purple plague (AuAl2) [Fm-3m], Ga substituting for Au, 12.5% Ga
functional: DFT-r2SCAN
density of states within about 0.4 eV of the Fermi energy: 0.247 states/eV per atom